Compound; System; Method; Remark; Transition level above valence band of amorphous InGa3Zn2O8 (-1/-2) [eV]
Cu_Ga near the a-Al2O3/a-InGa3Zn2O8 interface; 0.4 Å from interface 1 in a-InGa3Zn2O8, coordinated by 4 O; r2SCAN; "one site in one model; one charge is only metastable; the glass itself may hold the carrier; not converged with the cell's size"; 1.83